Computed values

amorphous form of InGaZnO4, O atom (bonded to 1 In, 2 Ga and 1 Zn; 2.58 Å from the defect) at an O vacancy holding two H (charge +2; as one H on metal and a hydroxyl; the missing O was bonded to 2 In and 1 Ga; nearest metals Ga at 1.8 Å, In at 2.1 Å, In at 3.0 Å, Ga at 3.7 Å and Ga at 3.7 Å)
functional: LAK on r²SCAN geometries
remark: such values missed their lab check; a learned potential made the glass; the sign means little, as η is near 1
nuclear quadrupole coupling constant C_Q of ¹⁷O: -3.57 MHz